Calculated properties

When triclinic LuSc5IrO12 (space group P1) is calculated with DFT-HSE06, the volume per atom is 12 Å³ per atom.
When MnPt5As (space group P4/mmm) is calculated with SevenNet-l3i5 (machine-learned potential), the volume per atom is 16 Å³ per atom.